(001) Ir2 Ni1 surface (space group I4/mmm, #139), 10.8 Å thick layer by vdW-DF-C09 -> workfunction 5.58 eV
IrCo4Ag3 (space group P3m1), (11-20) surface, 4.0 Å film by r2SCAN+rVV10 -> magnetic moment per atom 1.05 μ_B/atom
Au1 Cu1 Sn1 (space group I4/mmm, #139), lithium substitutional on gold, substitution level 1/10 by AM05 -> mean density of states in a window of roughly ±0.4 eV centred on EF 0.315 states/eV per atom
(10-10) Co1 Fe3 Ta2 surface (space group P6_3/mmc, #194), 12.2 Å thick layer by DFT (r2SCAN) -> workfunction 4.41 eV
LiAgIn4Se6I2 (space group P1) by DFT-PBEsol -> formation energy from the elements -0.59 eV/atom
Te4 Zr5 (space group I4/m, #87), bismuth substitutional on zirconium (12-fold site), substitution level 1/15 by PET-OMat-S (machine-learned potential) -> ΔE_sub 1.25 eV
(11-20) ordered W0.5Mo0.5Ge surface (space group P-6m2, #187), 9.5 Å thick layer by DFT (r2SCAN) -> computed VBM–CBM gap 0.00 eV
(110) Co2 Sc3 Zn1 surface (space group P4/mmm, #123), 8.7 Å thick layer by MACE-MPA-0 (machine-learned potential) -> specific surface energy 1.35 J/m²
PtCoO2 delafossite, phosphorus substitutional on oxygen, substitution level 1/14 by N12 (remark: doubtful: it includes the strain energy of another functional's geometry) -> ΔE_sub 2.92 eV
Nb1 Si2 Ta2 (space group P4/mbm, #127) by DFT (r2SCAN) -> mean density of states in a window of roughly ±0.2 eV centred on EF 0.566 states/eV per atom
Ba1 Bi1 O6 Rh1 (space group P312, #149) by SevenNet-l3i5 (machine-learned potential) -> atomic volume 16.9 Å3/atom
Co1 Pd1 Pt2 (space group P4/mmm, #123), manganese substitutional on palladium, substitution level 1/8 by DFT (r2SCAN) -> length of lattice vector a 2.722 Å, length of lattice vector c 7.673 Å, average nearest-neighbor distance at the 12-coordinate dopant site 2.771 Å, relative change in volume per atom -0.008 %
Li2BrI (space group I-42d), (110) surface, 8.6 Å film by HSEsol -> electron affinity χ 1.88 eV
Si1 Te3 Y1 (space group P-31m, #162), antimony substitutional on tellurium, substitution level 1/18 by DFT (LDA) -> total magnetic moment per cell 1 μ_B, largest local magnetic moment (spin contribution) 0.521 μ_B
(11-20) Br6 K1 Na1 Te1 surface (space group P312, #149), 7.3 Å thick layer by DFT (r2SCAN) -> electron affinity χ 4.35 eV
(110) Au3 In1 Sb2 surface (space group I4/mmm, #139), 8.4 Å thick layer by hybrid DFT (HSE06) -> workfunction 4.38 eV